[r2SCAN] (211) A15 W3Si surface: surface energy = 2.8 J m-2
[r2SCAN] (11-21) hexagonal intermetallic SrAuHg4 surface [P-6, No. 174]: surface energy = 0.4 J m-2
[r2SCAN] LaLu3Pd2 [P4/mmm], (103) surface: surface energy = 1.0 J m-2
[r2SCAN] Li3AuCdAlAs3 [C2221], (111) surface, another cut: surface energy = 0.6 J m-2
[r2SCAN] (30-1) monoclinic Zn2Ge2AsP3 surface [C2, No. 5]: surface energy = 0.9 J m-2
[r2SCAN+rVV10] (110) monoclinic Cs4Te3S3 surface [P21, No. 4] (remark: perhaps lowered by a distortion): surface energy = 0.3 J m-2
[PBEsol] tetragonal RuBe2Si (ruthenium beryllium silicide) [P4/mmm, No. 123], (210) facet: surface energy = 2.1 J m-2
[r2SCAN] TaReB [Pmma], (211) surface: surface energy = 3.6 J m-2
[r2SCAN+rVV10] (01-12) trigonal KAl2GeAs surface [P3m1, No. 156]: surface energy = 0.6 J m-2
[r2SCAN] tetragonal Mg5Ag2Sb4 (magnesium silver antimonide) [I-42m, No. 121], (112) facet: surface energy = 0.4 J m-2
[r2SCAN] tetragonal Sr8MnGe (strontium manganese germanide) [P4/nmm, No. 129], (001) facet: surface energy = 0.3 J m-2
[r2SCAN] Be2GeN2 [Cmc21], (110) surface: surface energy = 1.3 J m-2